Calculated properties

Formula; Space group; Method; Result
triclinic MnCr₂VO₆; P1, no. 1; r2SCAN+U; "m(Mn) 3.98 μ_B; m(V) 0.88 μ_B"
Ti4CrFe3; P4/mmm; DFT-r2SCAN; "average QTAIM atomic volume of Ti 9.8 Å³; average QTAIM atomic volume of Cr 16.5 Å³; average QTAIM atomic volume of Fe 16.3 Å³"
hexagonal ThCuSi; P-6m2, no. 187; DFT-r2SCAN; "ratio of absorption cross-section to particle volume for a small sphere suspended in water at wavelengths of 400 to 700 nm 14 μm²/μm³; ratio of absorption cross-section to particle volume for a small sphere suspended in water at wavelengths of 700 to 1350 nm 4.3 μm²/μm³"
tetragonal Sr₃AlHO₄; I4/mcm, no. 140; DFT-r2SCAN; "electron effective mass in the ab plane 1.3 m_e; electron effective mass along the c axis 0.55 m_e"
cubic Rb₂CeNpS₆; Fm-3m, no. 225; r2SCAN+rVV10; unsigned on-site spin magnetic moment (Np, w/ SOC) 1.41 μ_B
Ir3Si; I4/mcm; DFT-r2SCAN; d_NN(Ir–Si) 2.42 angstrom
rhombohedral Cu₆Al; R-3, no. 148; DFT-r2SCAN; mean imaginary part of the interband dielectric function from 800 to 2500 nm 20
cubic Ni₅AlSe₈; F-43m, no. 216; DFT-HSE06; calculated spin-resolved band gap (one channel) 1.61 eV
B2 YAu; -; DFT-r2SCAN; "modulus of rigidity (G) 34.8 GPa; E 93.0 GPa; Poisson's ratio σ 0.34; crystal density 10.3 g/cm^3; modulus of hydrostatic compression 95.2 GPa; elastic anisotropy index Aᵁ 0.00"
rhombohedral Tl₂AgCrI₆; R3, no. 146; r2SCAN+U+rVV10; ΔE_f -0.52 eV per atom
TiMo4Al; C2/m; DFT-r2SCAN; "plasma frequency ω_p 4.29 eV; root-mean-square Fermi velocity 3.80 ×10⁵ m/s; ρ·λ 10.7 ×10⁻¹⁶ Ω m²; smallest principal plasma frequency 3.41 eV; largest intraband plasma frequency 4.91 eV; ρ × λ (best axis) 8.45 ×10⁻¹⁶ Ω m²"
cubic NpSi₃; Pm-3m, no. 221; DFT-r2SCAN; "plasma frequency ω_p 3.17 eV; root-mean-square Fermi velocity 3.64 ×10⁵ m/s; ρ·λ 19.1 ×10⁻¹⁶ Ω m²"